Computed values

| compound | space group | system | experiment | theory | remark | result |
|---|---|---|---|---|---|---|
| Sr3IrN3 | P63/m | (0001) surface, 13.1 Å film | - | r2SCAN | - | surface energy 0.72 J/m² |
| NiTi(100) slab | P21/m | 5.6 Å thick film | bulk NiTi (martensite, P21/m): band gap 0 eV (metallic, no gap) | LDA | - | theoretical band gap 0.00 eV |
| Zn4SbPN6 | Cm | - | - | WC | - | volume 11.8 Å³ per atom |
| SrSn2Te3(11-20) slab | P-3m1 | 6.8 Å thick film | - | PBEsol | - | surface energy 0.53 J/m² |
| Sc2ZrS3 | P63/mmc | neutral native Sc interstitial (Sc(i)), 36-atom supercell, referenced to the pure elements | - | r²SCAN+SOC | doubtful: it includes the strain energy of another functional's geometry | formation energy 3.98 eV |
| MgCu2SiS2Se2 | Fmm2 | (110) surface, 11.0 Å film | - | N12-SX | - | ionization energy 6.09 eV |
| Pb3SnS4 | R-3m | neutral Sn antisite on the Pb site (Sn(Pb)) (site 1 of 2), 32-atom supercell, referenced to the pure elements | - | HSE06 | doubtful: it includes the strain energy of another functional's geometry | formation energy 0.35 eV |
| CdHg3S2Te2 | R3m | neutral Hg-on-Cd antisite, 32-atom cell | - | HSE06 | - | theoretical gap between filled and empty levels 0.000 eV |
| InSb2Te4 | R-3m | atomically thin sheet, 2L | - | r²SCAN+D3(BJ) | - | density of states within about 0.2 eV of the Fermi level 0.430 states/eV per atom |
| Y3GaSe2(010) slab | Immm | 8.6 Å thick film | - | PBEsol | - | density of states within about 0.2 eV of the Fermi level 0.469 states/eV per atom |
| CaIrSn | P4/nmm | (100) surface, 8.8 Å film | - | r2SCAN | - | surface energy 0.91 J/m² |
| WMoS2Te2 | R3m | substitutional Bi impurity at the S site (Bi(S)) (next to 3 Mo), substituted fraction x = 1/8 | - | HSE06 | doubtful | net spin moment of the cell 0.500 μB; largest spin moment on one atom 0.099 μB |
| NiCu7Zn4 | P-1 | neutral Zn vacancy (V(Zn)) (site 2 of 2), supercell size: 24 atoms | - | BEEF-vdW | - | density of states within about 0.4 eV of the Fermi level 0.346 states/eV per atom |
| PdP2S6 | C2 | sheet, 1 layer | - | HSE06+D3 | - | cleavage energy 0.22 J/m² |
| Zr2PtS6 | P-3m1 | neutral Zr antisite on the Pt site (Zr(Pt)), supercell size: 36 atoms | - | PBEsol0 | - | theoretical widest gap near the Fermi level 1.811 eV; theoretical gap between filled and empty levels 1.811 eV |
| Sc2AsSb | C2/m | - | - | PBEsol | - | volume 22.0 Å³ per atom |
| Pb4SSe3 | P-1 | - | - | r2SCAN | - | lattice constant a 4.331 Å; lattice constant b 7.504 Å; lattice constant c 7.504 Å |
| NaCl-type YSe(001) slab | - | 11.4 Å thick film | - | WC | - | density of states within about 0.2 eV of the Fermi level 0.514 states/eV per atom |
| Ga2SiSe(110) slab | I-42d | 8.0 Å thick film | - | r²SCAN+rVV10 | - | surface energy 0.85 J/m² |
| La3CoBi(100) slab | I4/mcm | 11.2 Å thick film | - | WC | - | density of states within about 0.2 eV of the Fermi level 0.836 states/eV per atom |
| Ge4SSe2Te | Pm | sheet, 1 layer | - | r²SCAN+rVV10+SOC | - | formation energy -0.05 eV per atom |
| RbAg3Se2 | C2/m | neutral Ag antisite on the Rb site (Ag(Rb)), 36-atom supercell, referenced to the pure elements | - | LDA | doubtful: it includes the strain energy of another functional's geometry | formation energy 3.36 eV |
| LaCu2Zn4 | I4/mmm | - | - | PBEsol | without LO-TO splitting | highest zone-center phonon 214 cm⁻¹ |
| Ru2RhAl3 | P4/mmm | neutral Ru vacancy (V(Ru)), supercell size: 24 atoms | - | r2SCAN | - | mean outward shift of the defect site's first shell of neighbours -0.004 Å; largest shift of a host atom 0.032 Å |